DFT results

According to rev-vdW-DF2, the dissociation of adsorbed N2H4 into 2 adsorbed NH2 on Ru(0001) at a Cp precoverage of 1.9 nm⁻² (1.59 nm² of surface per periodic cell) (remark: not checked against measurements) has a reaction energy relative to isolated adsorbed species, without coadsorbate interactions of -1.86 eV. At the RPBE ΔSCF on r2SCAN+rVV10 geometries level, a surface Cu atom (bonded to 9 Cu, and to O of the adsorbate; 0.1 Å above the adsorbate-free surface's top heavy atom) beside intact adsorbed MeCHO on clean (111) surface of copper (coverage 1.14 per nm²) shows a Cu 2p3/2 core-level binding energy (CLBE, Fermi-level reference, aligned to one measured peak) of 932.45 eV and a ΔBE(Cu 2p3/2) vs. the substrate peak of -0.36 eV. At the rev-vdW-DF2 level, O adatom on Rh(111) precovered with 6.0 CH3C per nm² (1.01 nm² cell) shows a minimum adsorbate–surface O–Rh distance of 2.00 Å. According to r2SCAN + Landauer transport, the W-terminated WC-type WC(0001) / bcc Mo(110) junction (listed from the bottom up, matched at 14:15 surface cells, strained by up to 1.1%, close-packed rows parallel) (remark: this method missed its lab check on sharp joins of pure metals; an idealized interface) has a RA of 5.79 fΩ m², a ⟨R⟩ for electrons incident from the bottom WC of 45.2 %, a mean electron reflection probability for incidence from the upper Mo of 90.0 % and a ballistic Landauer conductance per unit area of 0.1168 ×10¹⁵ S/m². According to r²SCAN, a Zn atom (neighbours O at 1.93, 1.94, 1.95 and 2.03 Å; nearest metal Ga at 3.10 Å) in amorphous In-Ga-Zn-O (In:Ga:Zn = 1:2:1) (defect-free, quenched sample 3) (remark: not checked against measurements; a learned potential made the glass) has an initial-state ΔBE(Zn 1s) vs. the Zn mean in the defect-free film of -0.42 eV. At the rev-vdW-DF2 level, the reaction 11 Al3Ti(s) + Ti(CH3CH(CH3)O)4(g) → 4/3 Al2O3(s) + 12 TiC(s) + 91/3 Al(s) + 14 H2(g) (remark: this method missed its lab check, putting depositions too far uphill) shows a ΔE_elec of reaction of -8.76 eV, a reaction free energy at 200 °C with each gas at 1 bar of -19.24 eV, a reaction free energy at 300 °C with each gas at 1 bar of -20.73 eV and a reaction free energy at 400 °C with each gas at 1 bar of -22.24 eV. At the PBEsol level, NaCu4Sb2 (R-3m) (r2SCAN structure) shows a ρ₀λ product along a (constant mean free path approximation) of 13.6 ×10⁻¹⁶ Ω m², a resistivity–mean free path product for transport along c, constant-λ approximation of 501 ×10⁻¹⁶ Ω m² and a ρλ (constant λ, from direction-averaged σ) of 20.2 ×10⁻¹⁶ Ω m². According to transition-state theory on optB88-vdW//r2SCAN+rVV10, the reaction C4H12NOSi* + H2O → C4H13NOSi + OH* at a full inhibitor layer of bis(dimethylamino)dimethylsilane (bound by SiMe2(NMe2)2 + H* → SiC4H12N* + C2H7N; 1.8 per nm²) on amorphous Al2O3 with 7.2×10¹⁴ OH/cm² (1.11 nm² cell, gas at 10 Pa) (remark: r2SCAN+rVV10 missed its lab check on layers' densities and losses; one patch of a glass that a learned potential made; the slab has a lower form) has an Arrhenius activation energy E_a with the adsorbed state as initial state, T = 250 °C of 1.10 eV, a lg(k/s⁻¹) for the reaction starting from the adsorbed state, 250 °C of 2.3, a log10 of the backward rate constant (s⁻¹) at 250 °C of 13.0 and a log10 of the reactive uptake coefficient at 250 °C of -8.5. According to HSE06 on r2SCAN geometries, an In atom (bonded to 6 O; to 5 O without the defect; 3.87 Å from the defect) at an O vacancy (charge 0; the missing O was bonded to 1 Ga and 2 Zn; nearest metals Ga at 1.6 Å, Zn at 1.7 Å, Zn at 1.8 Å, In at 3.0 Å and Ga at 3.4 Å) in amorphous In-Ga-Zn-O (In:Ga:Zn = 5:1:3) (remark: such values missed their lab check, which had only other elements; a learned potential made the glass) has an indium-115 quadrupolar coupling C_Q of -185 MHz. At the G₀W₀@r2SCAN + r2SCAN+rVV10 relaxation energies level, substitutional copper on the aluminum site in AlIn3As4 (P-43m) (an ordered alloy) (remark: spin-orbit coupling matters here, and is left out; less sure for a partly filled d or f shell; not converged with the cell's size; not checked against measurements) shows a transition level ε(-/2-) measured from the VBM of 0.72 eV. According to PBEsol ΔSCF on r2SCAN+rVV10 geometries, an N atom (in C11H24HfN3; bonded to 2 C and Hf; one of 2 alike) of reacted HfCp(NMe2)3 (split into C9H17HfN2 (on O) and C2H7N (with H from the slab, with no bond to the surface)) on a-HfO2 with OH coverage of 6.7 nm⁻² (coverage 0.84 per nm²) (remark: not checked against measurements; one small patch, and a learned potential made the glass; other products may be lower) has a binding-energy shift of the N 1s photoelectron line from that of N with 2 C and one Hf as bonded neighbours in the gaseous HfCp(NMe2)3 precursor of -1.67 eV. According to r²SCAN, a Zn atom (bonded to 4 O; 3.60 Å from the defect) at an O vacancy holding two H (charge 0; as two H on metals; the missing O was bonded to 1 Ga and 2 Zn; nearest metals Zn at 1.5 Å, Zn at 2.7 Å, Zn at 2.8 Å, Zn at 3.5 Å and Ga at 3.5 Å) in amorphous InGaZnO4 (remark: not checked against measurements; a learned potential made the glass; the structure isn't a minimum in HSE06; includes a lasting rearrangement of the glass; with the core hole its sign may differ) has an initial-state ΔBE(Zn 1s) vs. the Zn mean in the defect-free film of 0.24 eV and an initial-state ΔBE(Zn 1s) vs. the same atom without the defect of 0.05 eV. At the r2SCAN+rVV10 level, polar orthorhombic (Pca21) Hf0.5Zr0.5O2 with Y on 3.12% of the cation sites and Ta on 3.12% of the cation sites (stress-free, one quasi-random Hf15Zr15YTaO64 cell, uniform polarization reversal through the tetragonal structure) (remark: this method missed its lab check; real films switch at far lower fields) shows an intrinsic coercive field from the maximum slope of the switching path, forward of 13.9 MV/cm and an intrinsic switching field from the maximum slope of the energy path, backward of 13.9 MV/cm. According to B3LYP-D4/C-PCM, the fourth transition state in the aqueous cleavage of the Si-O bond of Si(OSiH3)(OH)2-OSiH3 (a cluster model of SiO2) by HF with HCl (3 further explicit waters, etchant at 1 mol/L, its parts already together, associative path; at this point: Si-O breaks) has a Si(central)–O(leaving) bond length of 2.234 Å and an imaginary-mode frequency ν_i (magnitude) of 131 cm^-1. At the rev-vdW-DF2 level, 1/2 Nb2Br10(s) → NbBr5(g) (molecular crystal, space group P-1, 1 formula unit per primitive cell) (remark: this method missed its lab check on differences between like compounds; this functional's sublimation energies depend on the pseudopotentials) shows an electronic sublimation energy (no vibrational corrections) of 104.8 kJ mol⁻¹ and a sublimation enthalpy ΔH_sub at 298 K of 100.0 kJ mol⁻¹. According to HSE06 on r2SCAN geometries, a Zn atom (bonded to 4 O at 1.91 to 2.05 Å) in amorphous In-Ga-Zn-O (In:Ga:Zn = 2:2:1) (defect-free, quenched sample 4) (remark: such values missed their lab check; a learned potential made the glass) has a ⁶⁷Zn quadrupole coupling C_Q (eQV_zz/h) of -18.4 MHz. At the r2SCAN+rVV10 level, HfCl4 adsorbed on a full inhibitor layer of acetylacetone (enol) (bound by Hacac → C5H7O2* + H*; 2.6 per nm²) on clean C54-TiSi2(001) surface (1.57 nm² cell) (remark: not checked against measurements; the slab has a lower form) shows an E_ads of the molecule (negative = bound) of -0.54 eV. According to r2SCAN with HSE06 band edges, the nitrogen interstitial in 4H-SiC (in the growth that favours it most, with chemical potentials relative to the elements of -1.79 eV for N) (remark: a lower state may be missing; an unsure finite-size correction; not checked against measurements) has a formation energy E_f of the defect with charge +3 for a Fermi level at the top of the valence band of 4.86 eV. According to r²SCAN, a Ga atom (bonded to 4 O at 1.81 to 1.89 Å) (the higher in coupling of 2 such) in amorphous Ga-Zn oxide (Ga:Zn = 1:2) (defect-free, quenched sample 1) (remark: such values missed their lab check; a learned potential made the glass) has a nuclear quadrupole coupling constant C_Q of ⁷¹Ga of 11.4 MHz and a quadrupolar asymmetry parameter η_Q of 0.74. According to HSE06 on r2SCAN geometries, an In atom (bonded to 6 O; 3.54 Å from the defect) at an O vacancy holding two H (charge +2; as one H on metal and a hydroxyl; the missing O was bonded to 2 In and 2 Zn; nearest metals Zn at 2.0 Å, In at 2.1 Å, In at 2.6 Å, Zn at 3.0 Å and Zn at 3.0 Å) in a-InZnO (In:Zn = 1:2) (remark: such values missed their lab check, which had only other elements; a learned potential made the glass) has an indium-115 quadrupolar coupling C_Q of 116 MHz. At the ωB97X-D3(BJ) level, gaseous MoCl(CO)⁺ (quintet, cation of: carbonylchloromolybdenum) shows a distance between Mo and Cl of 2.209 Å, a distance between Mo and C of 2.144 Å and a θ(C–Mo–Cl) of 97 degrees. At the r²SCAN level, an O atom (bonded to 1 In and 3 Zn; 2.99 Å from the defect) at an O vacancy (charge 0; the missing O was bonded to 4 Zn; nearest metals Zn at 1.5 Å, Zn at 1.8 Å, Zn at 1.9 Å, Zn at 3.2 Å and Zn at 3.3 Å) in amorphous In-Ga-Zn-O (In:Ga:Zn = 1:1:4) (remark: not checked against measurements; a learned potential made the glass; with the core hole its sign may differ) shows an initial-state ΔBE(O 1s) vs. the O mean in the defect-free film of 0.24 eV and an initial-state ΔBE(O 1s) vs. the same atom without the defect of 0.16 eV. According to DD-r2SCAN, the iridium interstitial in α-quartz SiO2 (net spin 0 μB at charge -1 and 1 μB at charge -2, in a metastable form at charge -1) (remark: such values missed their lab check) has an E(q = -1, R_eq of q = -2) − E(q = -1, R_eq of q = -1) of 1.47 eV, a HR factor, q = -1, starting at the q = -2 geometry of 59, an effective phonon energy ħΩ in charge state -1, along the -1/-2 configuration coordinate of 20 meV, an E(q = -2, R_eq of q = -1) − E(q = -2, R_eq of q = -2) of 1.73 eV, a HR factor, q = -2, starting at the q = -1 geometry of 70 and an effective phonon energy ħΩ in charge state -2, along the -1/-2 configuration coordinate of 21 meV. According to HSE06-D3(BJ)//r2SCAN+rVV10, the vacancy left by removing a top Pd atom (originally bonded to 4 Cl) and 2 Cl on α-PdCl2(110) (1.55 nm² cell) (remark: not checked against measurements) has a change in energy once the other metal atoms can change sites of -1.17 eV. According to r2SCAN + Boltzmann transport with a constant mean free path, Al3Ga2Ba3 (P6_3/mmc) (r2SCAN structure) (remark: not checked against measurements) has a transverse ordinary magnetoresistance Δρ/ρ_0 (three-axis mean, B × mean free path = 100 T·nm) of 2.1 %, a transverse ordinary magnetoresistance Δρ/ρ_0 (three-axis mean, B × mean free path = 1000 T·nm) of 48 %, a longitudinal orbital MR ratio [ρ(B) − ρ(0)]/ρ(0) at Bℓ = 100 T nm, three-axis mean of 1.0 % and a longitudinal orbital MR ratio [ρ(B) − ρ(0)]/ρ(0) at Bℓ = 1000 T nm, three-axis mean of 14 %. According to transition-state theory on PBEsol with r2SCAN+rVV10's prefactor, a single Ru adatom on monolayer WS2 (remark: the same calculation in r2SCAN+rVV10 missed its lab check on barriers) has a per-path rate constant for hopping in the lowest-barrier direction at 25 °C of 2.8e-08 s⁻¹, a per-path rate constant for hopping in the lowest-barrier direction at 100 °C of 0.00044 s⁻¹, a per-path rate constant for hopping in the lowest-barrier direction at 250 °C of 27 s⁻¹ and a per-path rate constant for hopping in the lowest-barrier direction at 400 °C of 13000 s⁻¹. According to r2SCAN-D4/SMD//B3LYP-D4, H3PO4-assisted hydrolysis of the Si–N bond in the silicon oxynitride cluster model Si(OSiH3)2(NH2)-NHSiH3 in aqueous solution (3 further explicit waters, etchant at 1 mol/L, associative path) (remark: this method missed its lab check) has a G_rel of the reactant complex (RC) at 25 °C, with the infinitely separated reactants set to zero of 3.9 kJ mol⁻¹, a first transition-state free energy referenced to the reactants at infinite separation (silicon–oxygen bond formation, 25 °C) of 14.3 kJ mol⁻¹, a Gibbs energy change from the separated reactants to the first intermediate (adduct) at 25 °C of -26.7 kJ mol⁻¹, a ΔG(separated reactants → TS2) at 25 °C (H transfer) of 9.2 kJ mol⁻¹, a Gibbs energy ΔG of the 2nd intermediate (addition complex) relative to the infinitely separated reactants at 25 °C of -20.2 kJ mol⁻¹ and a ΔG‡ for Si-O bond formation via TS3 measured from the separated reactants at 25 °C of 7.7 kJ mol⁻¹. According to B3LYP-D4/C-PCM, the intermediate in the aqueous cleavage of the Si-Si bond of Si(OSiH3)(SiH3)2-SiH3 (a cluster model of silicon under its native oxide) by HF (3 further explicit waters, etchant at 1 mol/L, associative path; at this point: adduct) has a length of the Si–Si bond to the leaving group of 2.349 Å, a length of the new Si-F bond of 1.843 Å and an angle between the newly bound group and the leaving group at the reaction center of 86 degrees. According to r2SCAN with spin–orbit coupling, Rh3La4 (I-43d) (r2SCAN structure) has a ⟨v_F⟩ of 2.79 ×10⁵ m/s. At the r²SCAN level, Al on Hf's site in a stack of orthorhombic Hf0.5Zr0.5O2 between W(001) electrodes (3.1 Å from the electrode's outer plane at interface 1, in the orthorhombic Hf0.5Zr0.5O2, at a site bonded to 6 O, 7.5×10¹³ per cm²) (remark: one site in one model) shows a number of electrons the electrode gains from the defect, from Bader analysis of -0.38, a nearest-neighbor distance of the Al atom, to O of 1.72 Å and a charge state of the Al atom by Bader charge partitioning of 2.58 e. At the PBEsol level, polar orthorhombic (Pca21) HfO2 with Sr on 3.12% of the cation sites and compensating vacancies on 1.56% of the O sites ((001) film at -3% biaxial strain, one quasi-random Hf31SrO63 cell, single domain, axis 1 the long one and 3 along the polarization as counted from fluorite) (remark: not checked against measurements; functionals disagree widely) shows an e33 piezoelectric coefficient of -0.53 C/m². At the ωB97M-V/SMD//B3LYP-D4 level, the intermediate in the aqueous oxidation of the Si-Sn bond of SiF3-SnH3 (a cluster model of SiGeSn) by H2O2 (3 further explicit waters, etchant at 1 mol/L, multistep oxidation; at this point: adduct) shows a Wiberg bond index (WBI) for the Si-Sn bond to the departing group of 0.83, an intrinsic atomic orbital (IAO) charge on the Si center of 1.62 e, an intrinsic atomic orbital (IAO) charge of the departing tin of 0.39 e and a Wiberg bond index (WBI) for the new Si-O bond of 0.52.